DFT results

Pt3PdFe4 intermetallic (P4mm)
functional: r²SCAN
net spin moment: 1.7 μ_B/atom

C16H11BrO (P21/c), at 3 GPa
functional: r²SCAN+D3(BJ)-ATM
remark: doubtful
CBM effective mass: 4.21 m0